GaInSrZn₂ (Imm2) was studied in r2SCAN, where its shear elastic modulus equals 36.0 GPa, its Young's modulus (Y) equals 88.9 GPa, its Poisson's ratio (μ) equals 0.23, its mass per unit volume equals 6.12 g/cc, its bulk modulus equals 55.2 GPa and its AU equals 0.25.
Within r2SCAN, Ca₅GaZn₄ (P4/mmm) is found to have a shear elastic modulus of 24.6 GPa, a Young's modulus (Y) of 60.6 GPa, a Poisson's ratio (μ) of 0.23, a mass per unit volume of 3.62 g/cc, a bulk modulus of 37.7 GPa and an AU of 1.2.
FeMnTe₂ (P4̄m2) was studied in r²SCAN+rVV10, where its shear elastic modulus equals 13.0 GPa, its Young's modulus (Y) equals 31.9 GPa, its Poisson's ratio (μ) equals 0.23, its mass per unit volume equals 5.68 g/cc, its bulk modulus equals 19.2 GPa and its AU equals 0.52.
Ga₄IrMg (Pmma) was studied in r2SCAN, where its shear elastic modulus equals 41.6 GPa, its Young's modulus (Y) equals 109 GPa, its Poisson's ratio (μ) equals 0.31, its mass per unit volume equals 8.01 g/cc, its bulk modulus equals 96.7 GPa and its AU equals 0.33.
Within r2SCAN, Ni₆Zn₅Zr (P2/m) is found to have a shear elastic modulus of 51.4 GPa, a Young's modulus (Y) of 139 GPa, a Poisson's ratio (μ) of 0.36, a mass per unit volume of 8.63 g/cc, a bulk modulus of 162 GPa and an AU of 4.4.
Within r2SCAN, Au₄Mg₅Zn (P4/mmm) is found to have a shear elastic modulus of 34.0 GPa, a Young's modulus (Y) of 89.9 GPa, a Poisson's ratio (μ) of 0.32, a mass per unit volume of 9.27 g/cc, a bulk modulus of 84.0 GPa and an AU of 2.4.
Within r2SCAN, BiHf₂InNi₂ (I4̄2d) is found to have a shear elastic modulus of 74.8 GPa, a Young's modulus (Y) of 188 GPa, a Poisson's ratio (μ) of 0.25, a mass per unit volume of 11.4 g/cc, a bulk modulus of 127 GPa and an AU of 0.05.
Within r²SCAN+rVV10, C₆H₁₂Cl₄N₂O₂Sn (P1̄) is found to have a shear elastic modulus of 5.6 GPa, a Young's modulus (Y) of 14.4 GPa, a Poisson's ratio (μ) of 0.30, a mass per unit volume of 2.08 g/cc, a bulk modulus of 10.8 GPa and an AU of 1.3.